Computed values

PBEsol gives an arsenic-on-aluminum substitution in Pt$_2$CuAl [No. 123] (1/8 substitution) a D(E) averaged from about 0.4 eV below to about 0.4 eV above E$_F$ of 0.252 states/eV per atom.
LDA gives CsVSe$_2$ (001) [No. 15] (10.6 Å thin film) a net magnetization of 0.38 μB per atom.
PBEsol gives LaScPt$_2$Ge$_2$ [No. 164] an a-axis length of 4.363 Å, a lattice parameter c of 7.046 Å, a ρ of 10.28 g cm⁻³, a mean nearest-neighbor separation of 2.698 Å and a minimum distance between any two atoms of 2.522 Å.
PBEsol predicts that Zr$_4$CoPd (101) [No. 124] (4.1 Å thin film) has a D(E) averaged from about 0.2 eV below to about 0.2 eV above E$_F$ of 1.267 states/eV per atom.
r2SCAN gives a molybdenum-on-vanadium substitution in VRuGa [No. 107] (1/9 substitution) a D(E) averaged from about 0.4 eV below to about 0.4 eV above E$_F$ of 0.575 states/eV per atom.
PBEsol predicts that FeAu$_4$ (001) [No. 139] (9.9 Å thin film) has a calculated bandgap energy of 0.00 eV.
r2SCAN+SOC gives a neutral interstitial hydrogen atom in Ti$_2$NbRuAl$_4$ [No. 47] (32 atoms per supercell) a D(E) averaged from about 0.4 eV below to about 0.4 eV above E$_F$ of 0.587 states/eV per atom.
r2SCANh gives Bi substituting for V in TiVO4 [Pmc21] (1 in 4) a calculated largest E$_g$ near the Fermi energy of 2.237 eV, a calculated occupied-unoccupied gap of 2.237 eV, a total spin moment m$_s$ of the cell of 2 μB and a highest spin magnetic moment among all atomic sites of 0.785 μB.
LDA gives a nickel-on-indium substitution (site 2 of 2) in ε-indium(II) selenide (1/16 substitution) a calculated occupied-unoccupied gap of 0.000 eV.
PBEsol gives a platinum-on-silver substitution (site 1 of 2) in Ag$_2$SiS$_3$ [No. 9] (1/12 substitution) a total spin moment m$_s$ of the cell of 1 μB and a highest spin magnetic moment among all atomic sites of 0.322 μB.
HSEsol gives the (001) surface of Zr8Au [I4/mmm] (4.2 Å film) a calculated bandgap energy of 0.00 eV.
LDA gives La$_6$CN$_2$ (110) [No. 2] (9.2 Å thin film) a D(E) averaged from about 0.2 eV below to about 0.2 eV above E$_F$ of 0.926 states/eV per atom.